Calculated properties

| formula | system | functional | remark | result |
|---|---|---|---|---|
| α-cristobalite SiO2(101) with 4.9 single silanols per nm² | reaction O-H* + Ru(EtCp)2 → O-Ru(EtCp)* + EtCpH (Ru(EtCp)2 = bis(ethylcyclopentadienyl)ruthenium) at a full inhibitor layer of (dimethylamino)trimethylsilane (bound by SiMe3(NMe2) + H* → SiC3H9* + C2H7N; 2.5 per nm²), 1.63 nm² cell, gas at 10 Pa | transition-state theory on HSE06-D3(BJ)//r2SCAN+rVV10 | not checked against measurements; a higher saddle may lie on the way; with estimated vibrations | log10 of the site-normalized net reaction rate in s⁻¹ at 150 °C, with competing channels neglected -44.7; log10 of the site-normalized net reaction rate in s⁻¹ at 250 °C, with competing channels neglected -36.8; log10 of the site-normalized net reaction rate in s⁻¹ at 350 °C, with competing channels neglected -31.4 |
| amorphous Si3N4 with 4.3 NH2 and 4.3 NH per 100 Å² of surface | reaction N-H* + MoCl5 → N-MoCl4* + HCl at a full inhibitor layer of pinacolborane (bound by HBpin + H* → BC6H12O2* + H2; 1.7 per nm²), at a gas pressure of 10 Pa, in a 1.16 nm² simulation cell | transition-state theory on r2SCAN+rVV10 | not checked against measurements; its edge-sharing tetrahedra may be unusually reactive; one patch of a glass that a learned potential made; other bonds change too; the slab has a lower form; with estimated vibrations | log10 of the site-normalized net reaction rate in s⁻¹ at 250 °C, with competing channels neglected -2.2; log10 of the site-normalized net reaction rate in s⁻¹ at 400 °C, with competing channels neglected -2.0; log10 of the site-normalized net reaction rate in s⁻¹ at 550 °C, with competing channels neglected -1.8 |
| W(110) (clean surface) | reaction AlMe2(OiPr) → AlMe(OiPr)* + Me* (AlMe2(OiPr) = isopropoxodimethylaluminium) at a full inhibitor layer of bis(dimethylamino)dimethylsilane (bound by SiMe2(NMe2)2 → SiC4H12N* + C2H6N*; 1.3 per nm²), at a gas pressure of 10 Pa, in a 1.48 nm² simulation cell | transition-state theory on r2SCAN+rVV10 | not checked against measurements; from a constrained structure, not a true saddle; other bonds change too; the inhibitors move aside, over an unknown barrier; the top may be a constrained point on the way into the layer; with estimated vibrations | log10 of the site-normalized net reaction rate in s⁻¹ at 150 °C, with competing channels neglected -12.2; log10 of the site-normalized net reaction rate in s⁻¹ at 250 °C, with competing channels neglected -10.3; log10 of the site-normalized net reaction rate in s⁻¹ at 350 °C, with competing channels neglected -9.0 |
| bare Ru(0001) | reaction MoCl5 → MoCl4* + Cl* at a full inhibitor layer of ethanol (bound by EtOH → C2H5O* + ½ H2; 5.7 per nm²), less one molecule per cell,, 1.57 nm² cell, gas at 10 Pa | transition-state theory on optB88-vdW//r2SCAN+rVV10 | not checked against measurements; an unconfirmed saddle; the inhibitors move aside, over an unknown barrier; the product can fall back, so it assumes a further step that takes 1 s; with estimated vibrations | log10 of the site-normalized net reaction rate in s⁻¹ at 250 °C, with competing channels neglected -5.0; log10 of the site-normalized net reaction rate in s⁻¹ at 400 °C, with competing channels neglected -3.8; log10 of the site-normalized net reaction rate in s⁻¹ at 550 °C, with competing channels neglected -2.9 |
| Cu(111) (clean surface) | reaction [C5H9O2]* + Hf(NMe2)4 → NMe2* + [C5H9O2]Hf(NMe2)3* (Hf(NMe2)4 = tetrakis(dimethylamido)hafnium) at a full inhibitor layer of pivalic acid (bound by tBuCOOH → C5H9O2* + ½ H2; 3.4 per nm²), at a gas pressure of 10 Pa, in a 1.48 nm² simulation cell | transition-state theory on optB88-vdW//r2SCAN+rVV10 | not checked against measurements; from a constrained structure, not a true saddle; with estimated vibrations | log10 of the site-normalized net reaction rate in s⁻¹ at 150 °C, with competing channels neglected -23.8; log10 of the site-normalized net reaction rate in s⁻¹ at 250 °C, with competing channels neglected -20.3; log10 of the site-normalized net reaction rate in s⁻¹ at 350 °C, with competing channels neglected -17.9 |
| non-crystalline HfO2 with 6.7 surface OH groups per square nanometer | reaction Hf(NMe2)4 → HfC8H24N4(H)* (in which the surface's O-H bond parts, with what it took from the surface in brackets; Hf(NMe2)4 = tetrakis(dimethylamido)hafnium) at a full inhibitor layer of butanethiol (bound by BuSH + OH* → C4H9S* + H2O; 3.3 per nm²), less one molecule per cell,, at a gas pressure of 10 Pa, in a 1.19 nm² simulation cell | transition-state theory on r2SCAN+rVV10 | not checked against measurements; from a constrained structure, not a true saddle; one patch of a glass that a learned potential made; the product can fall back, so it assumes a further step that takes 1 s; with estimated vibrations | log10 of the site-normalized net reaction rate in s⁻¹ at 150 °C, with competing channels neglected 1.3; log10 of the site-normalized net reaction rate in s⁻¹ at 250 °C, with competing channels neglected -2.9; log10 of the site-normalized net reaction rate in s⁻¹ at 350 °C, with competing channels neglected -5.8 |
| amorphous Al2O3 with 7.2 OH per nm² | reaction [C6H5N]H* + Ru(EtCp)2 → [C6H5N]Ru(EtCp)* + EtCpH (Ru(EtCp)2 = bis(ethylcyclopentadienyl)ruthenium) at a full inhibitor layer of aniline (bound by aniline + OH* → C6H6N* + H2O; 4.5 per nm²), less one molecule per cell,, 1.11 nm² cell, gas at 10 Pa | transition-state theory on r2SCAN+rVV10 | not checked against measurements; a higher saddle may lie on the way; crowded by its periodic images; one patch of a glass that a learned potential made; the slab has a lower form; with estimated vibrations | log10 of the site-normalized net reaction rate in s⁻¹ at 150 °C, with competing channels neglected -40.5; log10 of the site-normalized net reaction rate in s⁻¹ at 250 °C, with competing channels neglected -33.2; log10 of the site-normalized net reaction rate in s⁻¹ at 350 °C, with competing channels neglected -28.3 |
| clean TiN(100) surface | reaction AlMe2(OiPr) → AlMe2* + OiPr* (AlMe2(OiPr) = isopropoxodimethylaluminium), at a gas pressure of 10 Pa, in a 1.16 nm² simulation cell | transition-state theory on r2SCAN+rVV10 | this method missed its lab check on sticking probabilities; a structure isn't fully relaxed; the product can fall back, so it assumes a further step that takes 1 s; with estimated vibrations | log10 of the site-normalized net reaction rate in s⁻¹ at 150 °C, with competing channels neglected -17.9; log10 of the site-normalized net reaction rate in s⁻¹ at 250 °C, with competing channels neglected -14.6; log10 of the site-normalized net reaction rate in s⁻¹ at 350 °C, with competing channels neglected -12.4; log10 of the site-normalized net reaction rate in s⁻¹ at 450 °C, with competing channels neglected -10.8 |
| a-Si2N2O with NH2, OH and NH surface densities of 1.7, 3.4 and 3.4 nm⁻² | reaction O-H* + Ru(tmm)(CO)3 → O-Ru(CO)3(tmm·H)* (Ru(tmm)(CO)3 = tricarbonyl(trimethylenemethane)ruthenium) at a full inhibitor layer of (dimethylamino)trimethylsilane (bound by SiMe3(NMe2) + H* → SiC3H9* + C2H7N; 2.5 per nm²), at a gas pressure of 10 Pa, in a 1.18 nm² simulation cell | transition-state theory on HSE06-D3(BJ)//r2SCAN+rVV10 | not checked against measurements; from a constrained structure, not a true saddle; its edge-sharing tetrahedra may be unusually reactive; one patch of a glass that a learned potential made; the final products' energy is unknown; the slab has a lower form; with estimated vibrations | log10 of the site-normalized net reaction rate in s⁻¹ at 150 °C, with competing channels neglected -42.4; log10 of the site-normalized net reaction rate in s⁻¹ at 250 °C, with competing channels neglected -34.5; log10 of the site-normalized net reaction rate in s⁻¹ at 350 °C, with competing channels neglected -29.0 |